Calculated properties

r2SCAN+rVV10 predicts that the etch step (*O)3SiH + HF(g) + NH3(g) → (*O)3SiF + H2(g) + NH3(g) (HF replacing H, with NH3 as the proton's relay) on α-cristobalite SiO2(101) with 4.9 Si-H per nm² (1.63 nm² cell) has a zero-point correction to the co-adsorption energy of both molecules before reaction of 0.15 eV and a zero-point correction to the reaction energy (from the separated reactants to the separated products) of -0.14 eV.
r2SCAN with semicore states gives an O atom (bonded to 2 Ga and 1 Zn at 1.83 to 1.95 Å) in amorphous In-Ga-Zn oxide (In:Ga:Zn = 1:3:2) (defect-free, quenched sample 3) (remark: such values missed their lab check; a learned potential made the glass) a quadrupole coupling C_Q of ¹⁷O of 5.22 MHz.
ωB97X-D3(BJ) predicts that gaseous P(tBu)Cl2 (name: (tert-butyl)dichlorophosphine) has a zero-point energy of 3.449 eV.
PBEsol (partly with r2SCAN force constants) + 3- and 4-phonon and isotope scattering gives zinc blende AlAs (remark: not checked against measurements) a mean phonon scattering rate at 300 K (0.5 THz) of 1.4 ns⁻¹, a mean phonon scattering rate at 300 K (1 THz) of 3.3 ns⁻¹, a mean phonon scattering rate at 300 K (1.5 THz) of 5.0 ns⁻¹, a mean phonon scattering rate at 300 K (2 THz) of 14 ns⁻¹, a mean phonon scattering rate at 300 K (3 THz) of 36 ns⁻¹ and a mean phonon scattering rate at 300 K (4 THz) of 43 ns⁻¹.
rev-vdW-DF2//r2SCAN+rVV10 predicts that the reaction HF(g) → HF(surface, split or whole) on initially bare bixbyite In₂O₃(111) surface at an adsorbed HF coverage of 0.6 nm⁻² (1.78 nm² cell) (remark: not checked against measurements) has a mean reaction energy (from zero up to this coverage) of -1.86 eV.
ωB97X-D3(BJ) predicts that the gas-phase oxidative addition MoCl4 + H2O → MoH(OH)Cl4 has a O-H distance (broken bond, in the product) of 3.17 Å, a O-H Mayer bond order (broken bond, in the product) of 0.00, a Mo-O distance (new bond in the product) of 1.83 Å, a Mo-O Mayer bond order (new bond in the product) of 1.23, a Mo-H distance (new bond in the product) of 1.62 Å and a Mo-H Mayer bond order (new bond in the product) of 0.83.
DFT-r2SCAN gives Si3Ge (P-4m2) with Ga on 3.12% of the Ge sites (3.8×10²⁰ cm⁻³) (ordered alloy, periodic array of neutral dopants, at the undoped r2SCAN lattice, no spin-orbit coupling) (remark: not checked against measurements) a Fermi level below the valence band edge (undoped host with as many holes in jellium) of 0.187 eV.
PBE0-D3(BJ) predicts that the gas-phase reaction BCl2(hmds) → BCl2 + hmds (hmds: bis(trimethylsilyl)amido) (remark: not checked against measurements) has a bond dissociation enthalpy at 298 K of 531.6 kJ/mol and a reaction entropy at 298 K and 1 bar of 219 J/(mol K).
r2SCAN molecular dynamics predicts that the recoil ejection of SiF from the surface of F-modified H-Si(111) (originally one H on each top Si, 7.8 F/nm² in place of H) (kick along the outward normal to the group SiF as a whole, which has 3 Si-Si bonds to the surface and whose Si lies 1.61 Å below the highest atom, 1.15 nm² cell at 0 K, one trajectory after a recoil of 7.607 eV) has a magnetic moment within the SiF's atomic spheres (at 114.76 fs) of 0.22 μB.
r2SCAN+rVV10 predicts that a free-standing (101) film of 2 cation layers cut from tetragonal (P42/nmc) ZrO2 (indexed on a 3.6 × 3.6 × 5.2 Å cell, in-plane lattice relaxed, with areas as cut, bare) (remark: not checked against measurements; the film left that phase as it relaxed, and what it became depends on the search) has an effective coordination number in cation layer 1 (counted from the surface, mean of both faces) of 6.9.
r2SCAN+rVV10 gives Se-substitutional Al in freestanding ML 2H-WSe₂ a most stable charge with Fermi level in mid gap of 0.00 e.
r2SCAN+rVV10//rev-vdW-DF2 predicts that CH₃CH(CH₃)CH₃(a) → CH₃C(CH₃)CH₃(a) + H(a) on HfN(100)-Hf/N (remark: the same calculation in rev-vdW-DF2 missed its lab check; the program warned about an electronic state) has an activation barrier from the adsorbed reactant of 1.47 eV and an energy of the transition state relative to the gas-phase reactant of 0.88 eV.